Calculated properties

With HSE06-D3(BJ)//r2SCAN+rVV10, we obtain for the etch step (*O)3Si(CH3) + H2O(g) → (*O)3Si(OH) + CH4(g) (H2O replacing CH3) on a-SiO<sub>2</sub> with 4.1 Si-CH<sub>3</sub> groups/nm² (initial d(Si-O) = 1.61, 1.64, 1.66 Å and d(Si-C) = 1.84 Å at the reacting Si, 1.84 Å bond broken, cell area 1.45 nm²) (remark: may include the release of crowding strain; one patch of a glass that a learned potential made; one site of one small amorphous model) a calculated band gap E<sub>g</sub> of the thin slab after reaction (surface states included, any gas-phase product removed) of 6.79 eV, a highest occupied energy level of the slab relative to vacuum after the reaction step and removal of any gaseous product of -7.79 eV and a bottom of the slab's unoccupied states relative to vacuum at the end of the step, with any evolved gas removed of -1.00 eV.
With HSE06-D3(BJ)//r2SCAN+rVV10, we obtain for the etch step (*Si)2(*SiCl)Si• + HF(g) → (*Si)2(*SiCl)SiF + H(g) (the dangling bond taking F from HF) on Si(100)-(2×1):Cl with one Cl per dimer atom (1.18 nm² slab model) (remark: its k-points omit Γ, so the gap may be too wide) a calculated initial thin-slab band gap including surface states of 1.48 eV, a slab HOMO energy vs. vacuum before the reaction step of -6.25 eV, a slab LUMO energy vs. vacuum before the reaction step of -4.78 eV, a calculated band gap E<sub>g</sub> of the thin slab after reaction (surface states included, any gas-phase product removed) of 1.95 eV, a highest occupied energy level of the slab relative to vacuum after the reaction step and removal of any gaseous product of -6.59 eV and a bottom of the slab's unoccupied states relative to vacuum at the end of the step, with any evolved gas removed of -4.64 eV.